{"formula": "α-GeSe", "sg": "Pnma", "case": "electrons", "xc": "r²SCAN + SOC", "remark": "The undoped crystal's own electrons and holes change the coefficient by 10 μV/K or more up to 10¹⁸ per cm³ at 900 K, and the second set's often at heavier doping and lower temperature too. Those values hang on the gap, and on giving electrons and holes the same relaxation time. r2SCAN usually makes a gap too narrow. HSE06 gives these bands a gap of 1.34 eV", "thermoelectric power (TEP) at 900 K with doping of 1e+18 per cubic centimetre [μV/K]": -639, "thermoelectric power (TEP) at 900 K with doping of 1e+19 per cubic centimetre [μV/K]": -474, "thermoelectric power (TEP) at 900 K with doping of 1e+20 per cubic centimetre [μV/K]": -285, "thermoelectric power (TEP) at 900 K with doping of 1e+21 per cubic centimetre [μV/K]": -121}
{"formula": "BaZn(BO3)F", "sg": "P-6", "xc": "r2SCAN meta-GGA", "Ba-projected mean phonon frequency [cm^-1]": 97, "Zn-projected mean phonon frequency [cm^-1]": 191, "B-projected mean phonon frequency [cm^-1]": 903, "O-projected mean phonon frequency [cm^-1]": 483, "F-projected mean phonon frequency [cm^-1]": 207}